First-principles data

Compound  System  Functional  Remark  Zn 1s XPS binding energy shift (initial-state approximation) referenced to the mean of all Zn sites in the defect-free film [eV]  Initial-state Zn 1s core-level binding energy shift relative to the same atom in the defect-free structure [eV]
low-density amorphous InGaZnO$_{4}$ (5.53 g/cm³)  Zn atom (bonded to 5 O; 3.58 Å from the defect) at an O vacancy holding one H (charge -1; as H on metal; the missing O was bonded to 2 In, 1 Ga and 1 Zn; nearest metals Zn at 1.6 Å, In at 2.0 Å, In at 2.7 Å, Ga at 3.3 Å and Zn at 3.4 Å)  r2SCAN  not checked against measurements; a learned potential made the glass; metals trap two of the electrons, and in HSE06 such forms are almost never as stable as charge +1; includes a lasting rearrangement of the glass; without the cell's charged background, about 0.2 eV higher per unit of positive charge; with the core hole its sign may differ  -0.69  -0.15
amorphous 5:1:6 indium-gallium-zinc oxide  Zn atom (neighbours O at 1.92, 2.00, 2.01 and 2.02 Å; nearest metal Zn at 2.86 Å; 3.33 Å from the defect) at an O vacancy (charge +2; the missing O was bonded to 1 In, 1 Ga and 1 Zn; nearest metals Zn at 2.4 Å, Ga at 2.7 Å, In at 2.8 Å, Zn at 3.2 Å and Zn at 3.3 Å)  r2SCAN  not checked against measurements; a learned potential made the glass; without the cell's charged background, about 0.2 eV higher per unit of positive charge; with the core hole its sign may differ  -0.31  -0.42
a-In-Zn-O (cation ratio In:Zn = 1:5)  Zn atom (bonded to 3 O and 1 H; to 4 O without the defect; 1.71 Å from the defect) at interstitial H (charge -1; as H on metal; nearest metals Zn at 1.6 Å, Zn at 1.7 Å, Zn at 2.4 Å, Zn at 2.6 Å and Zn at 3.1 Å)  r2SCAN  not checked against measurements; a learned potential made the glass; usually not the lowest form at this charge; without the cell's charged background, about 0.2 eV higher per unit of positive charge; with the core hole its sign may differ  0.65  0.62
amorphous Ga-Zn oxide (Ga:Zn = 1:5)  Zn atom (bonded to 4 O; 3.53 Å from the defect) at interstitial H (charge -1; as H on metal; nearest metals Zn at 1.6 Å, Zn at 2.7 Å, Zn at 2.8 Å, Zn at 3.0 Å and Zn at 3.2 Å)  r2SCAN  not checked against measurements; a learned potential made the glass; usually not the lowest form at this charge; includes a lasting rearrangement of the glass; without the cell's charged background, about 0.2 eV higher per unit of positive charge; with the core hole its sign may differ  -0.12  -0.04